formula	system	functional	remark	result
uncovered (110) face of molybdenum	band of the symmetric Mo-O stretch of O bonded to three Mo (one mode per cell) at the reacting site after the step OH* → O* + H* (earlier: OH is adsorbed alone), 1.1 nm² cell	PBEsol	not checked against measurements; the product may have lower forms	absolute IR intensity A per cell (E-field perpendicular to the surface) 3.9 km/mol
Co(CO)3(NO)_ad on the CoAl(110) facet terminated by both Al and Co and already bearing CO at a surface density of 4.4 nm⁻²	0.91 nm² cell	optB88-vdW//rev-vdW-DF2	the same calculation in rev-vdW-DF2 missed its lab check on clean surfaces	adsorption energy (negative values indicate binding) -2.63 eV
a-InGaZnO (In:Ga:Zn = 3:1:2)	O atom (bonded to 1 In, 1 Ga and 1 Zn; to 2 In, 1 Ga and 1 Zn without the defect; 3.61 Å from the defect) at an O vacancy (charge +2; the missing O was bonded to 2 In and 1 Zn; nearest metals Zn at 2.2 Å, In at 2.3 Å, In at 2.4 Å, Zn at 2.7 Å and In at 3.0 Å)	r²SCAN	such values missed their lab check; a learned potential made the glass; includes a lasting rearrangement of the glass	¹⁷O QCC (C_Q) 5.58 MHz; EFG asymmetry parameter η 0.39
ZnO in the NaCl (B1) structure with 4.17% silicon on the metal sites and compensating metal vacancies on 4.17% of them	stress-free, one quasi-random Zn44Si2O48 cell	LDA	not checked against measurements	a-axis lattice constant 4.198 Å